{"formula": "hexagonal La2O3", "sg": "P-3m1", "case": "Hf on La's site next to Zr on La's site, charge +2, on the O site with 4 La at 2.37 to 2.45 Å", "xc": "r2SCAN", "remark": "such values missed their lab check, which had only other elements", "initial-state La 3d binding-energy shift from the perfect crystal (mean over 2 atoms 2.8 Å from the defect's centre) [eV]": 0.39, "initial-state La 3d binding-energy shift from the perfect crystal (one atom 4.0 Å from the defect's centre) [eV]": 0.17, "initial-state La 3d binding-energy shift from the perfect crystal (mean over 2 atoms 5.4 Å from the defect's centre) [eV]": 0.47}